DFT results

Formula & Space group & Functional & Remark & Result \\
\hline
Cd2HgZnTe4 & C2 & PBE & doubtful: the gap is so narrow that the bands may be inverted & hole eff. mass (directional harmonic avg.) 0.075 m_e \\
Cd$_{2}$HgMg$_{2}$Te$_{6}$Zn & C2, No. 5 & r2SCAN & - & hole eff. mass (directional harmonic avg.) 0.267 m_e; Hill shear modulus 15.13 GPa; Young's modulus E in the Hill approximation 40.36 GPa; highest Γ-point phonon frequency of the simulation cell 266.2 1/cm; alloy formation enthalpy from the Imm2 parent compounds MgCdHgTe$_{3}$ and MgCdZnTe$_{3}$ -1.847 meV atom⁻¹; Poisson's ratio (Hill) 0.334 \\
Ga$_{2}$AlInO$_{6}$ (gallium aluminum indium oxide) & R3, No. 146 & LDA & - & hole eff. mass (directional harmonic avg.) 1.652 m_e \\
Sc2TiSiO7 & Cm & MS2 & doubtful & hole eff. mass (directional harmonic avg.) 4.211 m_e \\